We ran r²SCAN on the (H_i–C_i) defect complex in Si (charge 0, C1 symmetry, local vibrational mode: the 3rd highest of 7, a bend or wag of H across its bond to C) and found that its harmonic vibrational frequency shift on substituting ¹³C for the defect's ¹²C is -2.7 cm⁻¹. We ran LAK on r2SCAN geometries on an In atom (bonded to 5 O; 3.24 Å from the defect) at an O vacancy holding two H (charge +2; as one H on metal and a hydroxyl; the missing O was bonded to 4 In; nearest metals In at 2.1 Å, In at 2.2 Å, In at 2.3 Å, In at 2.3 Å and In at 3.4 Å) in amorphous mixed oxide of indium, gallium and zinc in the atomic proportions 10:1:1 (remark: such values missed their lab check, which had only other elements; a learned potential made the glass; the sign means little, as η is near 1) and found that its C_Q (e²qQ/h) of ¹¹⁵In is 190 MHz. When gaseous ScCl3(SMe2) (name: trichloro(dimethyl sulfide)scandium) is calculated with B2GP-PLYP-D3(BJ)//ωB97X-D3(BJ) (remark: not checked against measurements), the vertical ionisation energy (VIE) is 10.70 eV, the adiabatic ionisation potential (AIP) is 9.56 eV, the electron affinity at the fixed neutral geometry is -0.01 eV, the EA (adiabatic) is 0.67 eV and the VDE of the anion is 1.24 eV. When P_O in ZnInGaO4 (No. 160) (1 × 10²⁰ cm⁻³ defects of charge -1 on oxygen sites surrounded by 3 Ga and 1 Zn, ordered structural model, phonon scattering by carriers ignored) is calculated with HSE06 (partly with r2SCAN force constants) + T-matrix and Boltzmann transport (remark: the same calculation in r2SCAN missed its lab check on dopants that give free carriers; the defect's scattering is probably a little low; the real, disordered material conducts heat much less well), the κ_lat perpendicular to c at 300 K is 18.0 W m⁻¹ K⁻¹ and the c-axis lattice thermal conductivity κ_L at 300 K is 14.0 W m⁻¹ K⁻¹. We ran optB88-vdW//rev-vdW-DF2 on CH3OH* → CH2OH* + H* on Mo(110) precovered with 7.1 F/nm² (1.12 nm² of surface per periodic cell) (remark: the same calculation in rev-vdW-DF2 missed its lab check on clean surfaces' barriers; the layer rearranges into a higher form than its reference, and a lower one may exist; the barrier may be too high, as the path starts above the reactants' lowest state) and found that its activation energy of the reverse reaction from the separately adsorbed products is 0.82 eV. We ran PBEsol with a finer k-mesh on r2SCAN+rVV10 geometries on (0001)-oriented wurtzite GaN between short-circuited (110)-oriented MoSi2 electrodes (8 cation planes thick, tetragonal MoSi2 strained to fit the film, single domain) (remark: the same calculation in HSE06 missed its lab check; the electrode is strained by up to 5.8%; an electrode reconstructed; an interface reacted; in GaN, electron barriers came out too high and hole barriers too low) and found that its n-type SBH (polarization away from the interface) is 0.51 eV, its conduction-band offset from the electrode Fermi level (P toward the interface) is 1.07 eV, its φ_Bp at the interface where P points from the electrode into the film is 1.39 eV and its Φ_p (P pointing toward the interface) is 0.82 eV. We ran r²SCAN on an O atom (bonded to 2 In and 2 Zn; 2.21 Å from the defect) at interstitial H (charge -1; as a hydroxyl; nearest metals Zn at 2.3 Å, Zn at 2.5 Å, Zn at 2.7 Å, In at 2.7 Å and In at 2.8 Å) in amorphous mixed oxide of indium, gallium and zinc in the atomic proportions 4:2:3 (remark: such values missed their lab check; a learned potential made the glass; it may ionize in a larger cell; metals trap two of the electrons, and in HSE06 such forms are almost never as stable as charge +1) and found that its C_Q(¹⁷O) is 3.12 MHz and its η (EFG) is 0.79. When the reaction Co(CH3CH(CH2)CH3)(tmeda)Cl* → Co(tmeda)Cl* + CH3CH(CH2)CH3* on Al/Co-terminated CoAl(110) (tmeda: tetramethylethylenediamine) is calculated with harmonic transition-state theory on rev-vdW-DF2 (remark: this method missed its lab check on barriers; a bond is so stretched that an adsorbate may be little more than its pieces; the barrier may be far too high, as the path may not begin at the reactant's lowest pose), the lg(k_fwd/s⁻¹) at 200 °C is 5.0, the lg(k_fwd/s⁻¹) at 300 °C is 6.4 and the lg(k_fwd/s⁻¹) at 400 °C is 7.3. When V_O defect in amorphous In-Ga-Zn oxide, In/Ga/Zn = 4/1/1 (realization no. 3 of the 174-atom cell) is calculated with DD-PBE0 + transition-state theory with r2SCAN prefactors (remark: a learned potential made the glass; not checked against measurements), the log10 of the defect diffusivity in cm²/s, charge +2, 100 °C is -15.8, the log10 of the defect diffusivity in cm²/s, charge +2, 200 °C is -12.9, the log10 of the defect diffusivity in cm²/s, charge +2, 300 °C is -11.1 and the log10 of the defect diffusivity in cm²/s, charge +2, 400 °C is -9.8. When the dissociation of adsorbed Mo(N(CH3)2)4 into adsorbed Mo(N(CH3)2)3 and N(CH3)2 on Si-terminated Mo3Si(110) is calculated with rev-vdW-DF2 (remark: this method puts whole depositions too far uphill; an adsorbed state has a lower form, perhaps behind a barrier), the reaction energy for separately adsorbed reactants and products is -3.20 eV. We ran PBE0-D3(BJ)//ωB97X-D3(BJ) on the gas-phase oxidative addition Rh(C2H4)Cp + SiH2Cl2 → RhH(SiHCl2)(C2H4)Cp (remark: the same calculation in ωB97M-V missed its lab check on transition metals' reaction enthalpies) and found that its ΔH of reaction at 298 K is -207.8 kJ mol⁻¹. We ran RPBE on r2SCAN+rVV10 geometries on Re adatom on a free-standing h-BN monolayer with a 21.8° 5-7 grain boundary with B-B bonds (remark: the same calculation in r2SCAN+rVV10 missed its lab check; a second code binds it more weakly) and found that its E_b at the lowest-energy site, relative to the free atom (positive = bound) is 0.94 eV and its E_TS − E_free atom for penetration through the sheet is 0.92 eV. When the gas-phase reaction RhO2 → Rh + O2 is calculated with r2SCAN-D4//PBE0-D3(BJ) (remark: the same calculation in ωB97M-V missed its lab check on main-group barriers; the saddle lies below the separated products), the activation enthalpy of an individual reaction step at 298 K is 311.6 kJ mol⁻¹. When the (1 -2 4)//(-1 0 1) asymmetric boundary (78°) in FeB-structured TiSi is calculated with r2SCAN + Landauer transport (remark: this method missed its lab check on pure metals' clean boundaries; a lower structure may exist), the RA is 6.93 fΩ m², the average probability that an electron coming from the (1 -2 4) grain is reflected is 62.9 %, the average probability that an electron coming from the (-1 0 1) grain is reflected is 61.9 % and the area-normalized Landauer conductance is 0.09006 ×10¹⁵ S/m². When the reaction [C2H6N]* + Mo(C6H6)2 → [C2H6N]Mo(C6H6)* + C6H6 at a full inhibitor layer of bis(dimethylamino)dimethylsilane (bound by SiMe2(NMe2)2 → SiC4H12N* + C2H6N*; 1.1 per nm²) on clean TiN(100) surface (10 Pa gas pressure, 1.78 nm² cell) is calculated with transition-state theory on optB88-vdW//r2SCAN+rVV10 (remark: not checked against measurements; from a constrained structure, not a true saddle; its electronic state is in doubt; the true top may be higher; with estimated vibrations), the log10 of the rate constant from the adsorbed state in s⁻¹ at 250 °C is -6.5. When an O atom (bonded to 2 In and 1 Zn; to 3 In and 1 Zn without the defect; 3.99 Å from the defect) at an O vacancy holding one H (charge +1; as H on metal; the missing O was bonded to 4 In and 1 Zn; nearest metals Zn at 1.9 Å, In at 2.4 Å, In at 2.6 Å, In at 2.8 Å and In at 2.8 Å) in a-InZnO (In:Zn = 5:1) is calculated with r²SCAN (remark: not checked against measurements; a learned potential made the glass; without the cell's charged background, about 0.2 eV higher per unit of positive charge; with the core hole its sign may differ), the initial-state ΔBE(O 1s) vs. the O mean in the defect-free film is -0.97 eV and the O 1s binding energy shift in the initial-state approximation, relative to the same atom without the defect is -0.11 eV.